When Al (001) in contact with NbN (001) is calculated with r²SCAN+rVV10, the equilibrium interface separation deq is 2.31 angstrom.
When a SrPd5 (0001)/DyH2 (111) stack is calculated with r²SCAN+rVV10, the ideal work of separation is 3.02 J m-2, the closest atomic contact across the interface is 1.76 angstrom and the contact potential difference is 2.10 eV.
We ran a dielectric-dependent hybrid+SOC on a β-Al0.5In0.25Ga1.25O3/β-In0.25Al0.75GaO3 heterostructure (substrate: β-Ga2O3(−201)) and found that its conduction band discontinuity ΔEc (positive if higher in the second layer) is 0.241 eV, its calculated Eg(first layer) is 5.183 eV and its calculated Eg(second layer) is 5.527 eV.
When a Bi (01-12)/Ba2ZrO4 (001) stack is calculated with r²SCAN+rVV10, the closest atomic contact across the interface is 2.26 angstrom and the interface dipole barrier is 1.63 eV.
We ran r²SCAN+rVV10 with HSE06 band edges on TiGe2 (010)/BaSnF6 (11-20) (remark: this method failed a lab check: a barrier's change between two metals on one substrate) and found that its n-SBH is 0.37 eV and its p-SBH is 7.38 eV.
When Ni3W deposited on a-ZrO2 is calculated with r2SCAN (remark: a learned potential made the glass), the metal work function after separation from the dielectric is 4.483 eV and the unrelaxed interfacial separation energy per unit area is 2.236 J m-2.
We ran r²SCAN with HSE06 band edges on PtSi on Si(110), with segregated W (remark: this method failed its lab check) and found that its n-SBH is 0.70 eV and its p-SBH is 0.42 eV.
When Pd3B on InGaAs2(110) is calculated with r²SCAN with HSE06 band edges (remark: this method failed its lab check), the n-SBH is 0.03 eV and the p-SBH is 0.49 eV.